crystal; symmetry; case; method; remark; result
InGaAl4P6; P1; -; PBEsol; -; "hole mass (harmonic mean over directions) 0.302 m_e; shear modulus (Hill average) 44.17 GPa; Young's modulus (Hill average) 112.5 GPa; highest zone-centre vibration of the computed cell 444.8 cm⁻¹; energy of mixing from InAl2P3 and GaAl2P3 in the Cc structure 4.446 meV/atom; Poisson's ratio (Hill average) 0.274"
monoclinic Ag3ICl2Br6; C2/m; -; r²SCAN; -; "hole mass (harmonic mean over directions) 1.102 m_e; energy of mixing from AgIBr2 and AgClBr2 in the C2/m structure 4.276 meV/atom"
tetragonal InCs2Cl5; I4mm; -; r²SCAN; doubtful: two programs disagree under PBEsol; hole mass (harmonic mean over directions) 2.805 m_e
tetragonal Al4NPAs2; I-42m; -; WC; doubtful; hole mass (harmonic mean over directions) 0.353 m_e
orthorhombic Al4GaPAs4; Imm2; -; r²SCAN; -; hole mass (harmonic mean over directions) 0.262 m_e
orthorhombic TaLa2N3O; Immm; -; PBEsol; doubtful: the gap is so narrow that the bands may be inverted; hole mass (harmonic mean over directions) 0.365 m_e
Ga3AlSeTe5; Cm; -; PBEsol; -; "hole mass (harmonic mean over directions) 0.569 m_e; shear modulus (Hill average) 17.12 GPa; Young's modulus (Hill average) 42.23 GPa; Poisson's ratio (Hill average) 0.233; longitudinal speed of sound in a polycrystal 3.052 km/s"
monoclinic Sn4Pb4Te5Se3; Cm; -; SOGGA11; doubtful; hole mass (harmonic mean over directions) 0.226 m_e
InGa3TeSe3; Cm; sheet, 2 layers; rVV10; -; hole mass (harmonic mean over directions) 0.266 m_e
trigonal CoCuK2H6; P-3m1; -; r²SCAN; doubtful; hole mass (harmonic mean over directions) 1.911 m_e
monoclinic Mn2PbI6; C2/m; -; rVV10; doubtful; hole mass (harmonic mean over directions) 0.965 m_e
monoclinic Sn4ZrS10; C2/m; -; rVV10; -; "hole mass (harmonic mean over directions) 0.401 m_e; shear modulus (Hill average) 20.01 GPa; Young's modulus (Hill average) 50.68 GPa; Poisson's ratio (Hill average) 0.266"
cubic Ba2PoMnO6; Fm-3m; -; r2SCAN+rVV10; not the ground state; "hole mass (harmonic mean over directions) 0.158 m_e; largest spin moment on one atom 2.734 μB"
trigonal ULi2Br6; P-31c; ultrathin sheet, 1-layer slab; LDA+U; not the ground state; "hole mass (harmonic mean over directions) 2.085 m_e; largest spin moment on one atom 1.937 μB"
monoclinic InSrClBr2; P2_1/m; -; r²SCAN; doubtful; hole mass (harmonic mean over directions) 4.844 m_e
trigonal Mg2SrP2O8; P-3; -; r²SCAN; doubtful; hole mass (harmonic mean over directions) 4.797 m_e
tetragonal Tl2MgSiSe4; I-42m; -; r²SCAN; -; "hole mass (harmonic mean over directions) 0.624 m_e; shear modulus (Hill average) 12.03 GPa; Young's modulus (Hill average) 31.80 GPa; elastic constant C11 45.77 GPa; elastic constant C12 18.72 GPa; elastic constant C13 16.17 GPa"
CaBiO2Br; P21/m; -; PBEsol; doubtful; hole mass (harmonic mean over directions) 1.816 m_e
Sn2ZnO3; Pmn21; -; r²SCAN; -; "hole mass (harmonic mean over directions) 0.578 m_e; median energy of the optical transitions 4.143 eV"
orthorhombic HgZnLi2Fr2Se4; C222; -; TASK; -; hole mass (harmonic mean over directions) 0.612 m_e
orthorhombic Zn3CdMgTe5; Imm2; -; MS0; -; hole mass (harmonic mean over directions) 0.283 m_e
BaGeAs2; I-42d; -; r²SCAN; -; "hole mass (harmonic mean over directions) 0.271 m_e; shear modulus (Hill average) 20.03 GPa; Young's modulus (Hill average) 52.13 GPa; elastic constant C11 94.83 GPa; elastic constant C12 44.94 GPa; elastic constant C13 26.55 GPa"
AlAsS4; I-4; -; r²SCAN; doubtful; hole mass (harmonic mean over directions) 1.316 m_e
monoclinic VNbCaO6; Cm; -; PBEsol; doubtful; hole mass (harmonic mean over directions) 3.735 m_e